Simulation summary

Within r²SCAN, ordered Se-for-Si substitution (1 per 16 Si sites) in Si [No. 227] (neutral Si15Se cell of symmetry F-43m, in tension along [111], other stresses relaxed) is found to have a volume change at 1% tensile strain of 0.4 %, a volume change at 2.5% tensile strain of 1.1 %, a volume change at 3.1% tensile strain of 1.5 %, a volume change at 3.8% tensile strain of 1.8 % and a volume change at 4.1% tensile strain of 2.0 %.